First-principles data

We ran HSE06 on a Hf_i center in monoclinic HfO2 (μ_tot(q = +4) = 0 μB, μ_tot(q = +3) = 1 μB) (remark: an unsure charge correction; such values missed their lab check) and found that its structural relaxation energy of the q = +4 state from the atomic positions of the q = +3 state is 0.84 eV, its electron–phonon coupling strength (Huang–Rhys factor) in charge state +4, from the geometry of charge state +3 is 19, its effective vibrational energy ħΩ of the charge +4 state along the +4/+3 configuration coordinate is 35 meV, its structural relaxation energy of the q = +3 state from the atomic positions of the q = +4 state is 0.84 eV, its electron–phonon coupling strength (Huang–Rhys factor) in charge state +3, from the geometry of charge state +4 is 19 and its effective vibrational energy ħΩ of the charge +3 state along the +4/+3 configuration coordinate is 36 meV.